DFT results

r2SCAN+rVV10 gives a rearranged form of amorphous Si3N4 with F and NH, after adsorbing 1.7 HF per nm² (1.16 nm² cell) (remark: a rebuilt layer, which a real surface needn't reach; from a provisional projection; one patch of a glass that a learned potential made) a mean ICOHP for H-N pairs where the added H binds to 1 N of -8.99 eV and an avg. H-N bond order from ICOBI, added H on 1 N of 0.86.